Calculated properties

monoclinic Pd3Se4 (C2/m) was studied in DFT (r2SCAN), where its formation enthalpy equals -0.32 eV atom⁻¹.
A neutral oxygen monovacancy (next to 1 Nb) in tetragonal VNbMo2O10 (P4mm) (28-atom supercell, referenced to the pure elements) was studied in DFT-PBEsol (remark: doubtful), where its formation energy E_f equals 5.11 eV.
Phosphorus on the oxygen site (4-fold site) in monoclinic Ba3MoO6 (C2/m) (1-in-18 replacement) was studied in DFT-PBEsol, where its net magnetic moment of the simulation cell (spin only) equals 1 Bohr magnetons and its maximum site-projected spin moment equals 0.459 Bohr magnetons.
Titanium on the hafnium site (13-fold site) in tetragonal Hf3Cu (P4/mmm) (1-in-24 replacement) was studied in HSEsol, where its density of electronic states g(E) within roughly 0.4 eV on either side of the Fermi level equals 0.681 states/eV per atom.
Fr8Hg2AsP3 (Pm) was studied in DFT-PBEsol (remark: doubtful: it relaxed to a cell whose proportions differ from the given one's by over 8%), where its formation enthalpy equals -0.32 eV atom⁻¹.
a tetragonal Mg2Zr2Ti(110) slab (I4/mmm) (slab thickness = 8.5 Å) was studied in hybrid DFT (HSE06), where its E_vac − E_F equals 3.61 eV.
a tetragonal K2NaTiOF5(100) slab (I4mm) (slab thickness = 5.9 Å) was studied in hybrid DFT (HSE06), where its ⟨d_NN⟩ equals 2.079 Å, its slab thickness d between the centres of the outermost atoms equals 5.137 Å and its minimum nearest-neighbour distance equals 1.695 Å.
A sheet of WMoS3Te (Pm) (2 layers) was studied in r2SCAN+D3(BJ), where its ionization potential equals 5.92 eV.
Within hybrid DFT (HSE06), the (10-10) surface of Mg2LaAu4Zn (R-3m) (5.2 Å film) (remark: doubtful: it includes the strain energy of another functional's geometry) is found to have a specific surface energy of 0.93 J/m².
Within DFT-PBEsol, barium on the rubidium site in tetragonal Rb2ZrBr6 (I4/m) (1-in-8 replacement) is found to have a net magnetic moment of the simulation cell (spin only) of 1 Bohr magnetons and a maximum site-projected spin moment of 0.168 Bohr magnetons.
Within DFT-PBEsol, a substitutional chromium atom (11-fold site) in hexagonal Ti (P6/mmm) (1-in-36 replacement) is found to have an energy of substitution of 0.78 eV.
The (100) surface of MoCo2Ni (I-4m2) (5.3 Å film) was studied in DFT (r2SCAN), where its E_vac − E_F equals 4.60 eV.
orthorhombic Sc2NiAs (Amm2) was studied in MACE-MPA-0 (machine-learned potential), where its lowest optical-branch frequency at the BZ center (negative for an imaginary mode) equals 116.8 1/cm.
Within hybrid DFT (HSE06), a tetragonal Y2IrIn(110) slab (P4/mmm) (slab thickness = 9.7 Å) is found to have an E_vac − E_F of 3.48 eV.
a monoclinic ordered Sn0.4Ge0.6Te(010) slab (Cm) (slab thickness = 6.4 Å) was studied in DFT (r2SCAN) (remark: doubtful: it includes the strain energy of another functional's geometry), where its specific surface energy equals 0.34 J/m².
a hexagonal GdPtP(11-20) slab (P-6m2) (slab thickness = 6.2 Å) was studied in hybrid DFT (HSE06), where its calculated band gap E_g equals 0.00 eV.
Within GAM, a (101)-oriented film of Sc5Cu4Al (~13 Å slab cut parallel to the {510} planes of the cubic parent structure) is found to have a calculated band gap E_g of 0.00 eV.
Within N12, a neutral sulfur monovacancy (site 2 of 3) in trigonal TiMn2S6 (P-3m1) (36-atom supercell, referenced to the pure elements) (remark: doubtful: it includes the strain energy of another functional's geometry) is found to have a formation energy E_f of 1.37 eV.
tetragonal ordered Ta2.5Nb0.5Rh (P-4m2) was studied in TM, where its density of electronic states g(E) within roughly 0.4 eV on either side of the Fermi level equals 0.696 states/eV per atom.
The (110) surface of Heusler NbNi2Ga (Fm-3m) (4.2 Å film) was studied in DFT (r2SCAN), where its E_vac − E_F equals 4.62 eV.
Zirconium on the hafnium site in cubic HfIrCuAl (F-43m) (1-in-8 replacement) was studied in DFT (r2SCAN), where its energy of substitution equals 0.07 eV.
The (100) surface of BaEr2NiO5 (Immm) (3.7 Å film) was studied in DFT (r2SCAN), where its ionization potential equals 4.06 eV.
A neutral Cd vacancy (site 2 of 2) in CdZnS2 (Pmm2) (24-atom cell) was studied in DFT (r2SCAN) (remark: doubtful: the moment doesn't fit the electron count, so bands are partly filled on this k-mesh), where its net magnetic moment of the simulation cell (spin only) equals 1.681 Bohr magnetons and its maximum site-projected spin moment equals 0.315 Bohr magnetons.
an orthorhombic UAs2(010) slab (Pnma) (slab thickness = 5.7 Å) was studied in DFT-PBEsol, where its magnetic moment equals 0.44 μB per atom.
Hafnium on the niobium site in cubic NbCo4Ni (F-43m) (1-in-4 replacement) was studied in r2SCAN+rVV10, where its energy of substitution equals -0.72 eV.
A neutral Nb vacancy (next to 1 Ir, 12 Mn and 3 Nb) in Nb3Mn8Ir (P3m1) (36-atom cell, from the pure elements) was studied in SOGGA (remark: doubtful: it includes the strain energy of another functional's geometry), where its formation energy E_f equals 4.32 eV.
a tetragonal Ba2Au(100) slab (I4/mcm) (slab thickness = 3.9 Å) was studied in DFT-PBEsol, where its density of electronic states g(E) within roughly 0.2 eV on either side of the Fermi level equals 0.842 states/eV per atom.
τ-MnAl (P4/mmm) was studied in HISS, where its density of electronic states g(E) within roughly 0.4 eV on either side of the Fermi level equals 0.321 states/eV per atom, its DOS spin polarization near E_F equals -46.16 % and its maximum site-projected spin moment equals 3.794 Bohr magnetons. Experimentally, MnAl (τ, P4/mmm) has an ordered moment of 1.94 μB (for Mn).
trigonal ordered Si0.5Sn0.5 (P3m1) was studied in DD-r2SCANH, where its calculated largest gap near E_F equals 0.803 eV and its calculated HOMO-LUMO gap equals 0.803 eV.
A (0001)-oriented film of Sc3Zr (~8 Å thick, outermost Sc replaced by Y) was studied in DFT-PBEsol, where its calculated band gap E_g equals 0.00 eV.
Within SevenNet-0 (machine-learned potential), hexagonal Ni3GeSi (P-6m2) is found to have a bulk modulus of 172 GPa.
Tin on the gallium site (site 4 of 4) in monoclinic In2Ga4P5Sb (Cm) (1-in-12 replacement) was studied in DFT (r2SCAN), where its lattice parameter a equals 13.37 Å, its unit-cell parameter b equals 4.084 Å, its lattice constant c equals 11.51 Å, its average distance from the dopant site to its 4 nearest neighbors equals 2.579 Å and its atomic volume change ΔΩ/Ω_0 equals 1.953 %.